When CCHCHCHCC adsorbed on Rh(111) is calculated with r2SCAN+rVV10//rev-vdW-DF2 (remark: the same calculation in rev-vdW-DF2 missed its lab check; the slab's lower magnetic state isn't used), the formation energy (against CH4(g) and H2(g)) is 7.04 eV.

When OH adsorbed on Mo(110) precovered with 8.0 O per nm² (1.12 nm² cell) is calculated with RPBE//rev-vdW-DF2 (remark: the same calculation in rev-vdW-DF2 missed its lab check on clean surfaces), the formation energy (against H2O(g) and H2(g)) is -0.59 eV and the change in adsorption energy from the clean surface (positive if weaker) is 0.29 eV.

When Hf(HN(CH3)2)(N(CH3)2)N adsorbed on Hf/N-terminated HfN(100) is calculated with RPBE//rev-vdW-DF2 (remark: the same calculation in rev-vdW-DF2 missed its lab check; the program warned about an electronic state), the formation energy (against Hf(s), CH4(g), NH3(g) and H2(g)) is 3.22 eV.

When TaNI<sub>2</sub> on N-terminated ε-TaN(10-11) is calculated with optB88-vdW//rev-vdW-DF2 (remark: the same calculation in rev-vdW-DF2 missed its lab check; some starts fell apart, so it may be short-lived), the formation energy (against Ta(s), HI(g), NH3(g) and H2(g)) is -5.88 eV.

When PH on the (111) surface of iridium is calculated with rev-vdW-DF2 (remark: this method missed its lab check), the formation energy (against PH3(g) and H2(g)) is -2.30 eV.

When CH<sub>3</sub>CH(CH<sub>3</sub>)NCHCO on the (111) surface of nickel is calculated with optB88-vdW//rev-vdW-DF2 (remark: the same calculation in rev-vdW-DF2 missed its lab check), the formation energy (against CH4(g), NH3(g), H2O(g) and H2(g)) is 4.29 eV.

We ran HISS on interstitial F in amorphous In-Ga-Zn-O with an In:Ga:Zn atomic ratio of 2:2:1 (site where it relaxes to a fluoride ion in charge state -1, F coordinated to two In atoms at 2.13 and 2.16 Å, E<sub>F</sub> at the CBM, relative to ½F<sub>2</sub>) (remark: a learned potential made the glass; not checked against measurements; one site in one model) and found that its formation energy (charge -1) is -3.51 eV.

When chlorine incorporated in place of oxygen in an amorphous In-Ga-O network (In-to-Ga ratio of 3 to 1) (in place of an O atom that was bonded to Ga at 1.81 and 1.99 Å and In at 2.10 Å, Fermi level at the bottom of the conduction band, with 1/2 Cl<sub>2</sub> and 1/2 O<sub>2</sub> as references) is calculated with HSE06 (relaxed in HSE06) (remark: a learned potential made the glass; not checked against measurements; one site in one model), the formation energy (charge +1) is 2.27 eV.

We ran rev-vdW-DF2 on SiBr(ads) on TiSi(210) (Si-term., b < c < a) (remark: this method missed its lab check; some starts fell apart, so it may be short-lived) and found that its formation energy (against SiH4(g), HBr(g) and H2(g)) is -1.31 eV.

When CH<sub>2</sub>CH adsorbed on Al-terminated theta-CuAl<sub>2</sub>(001) is calculated with RPBE//rev-vdW-DF2 (remark: the same calculation in rev-vdW-DF2 missed its lab check), the formation energy (against CH4(g) and H2(g)) is 1.92 eV.

We ran HISS on O interstitial in amorphous In-Zn-O (In:Zn = 1:1) (at a site where it rests at charge 0 as a peroxide ion, with O bonded to Zn at 2.08 Å, In at 2.18 Å, and O bonded to Zn at 1.96 Å, In at 2.19 Å, Zn at 2.36 Å, Fermi level at the conduction band minimum, against ½O2) (remark: a learned potential made the glass; not checked against measurements, and a related check on crystals missed; a single hole may be bound too weakly; one site in one model) and found that its formation energy (charge -1) is 0.58 eV.

We ran RPBE//rev-vdW-DF2 on CH3N(CH)CH3 adsorbed on Cu(111) (remark: the same calculation in rev-vdW-DF2 missed its lab check) and found that its formation energy (against CH4(g), NH3(g) and H2(g)) is 4.80 eV.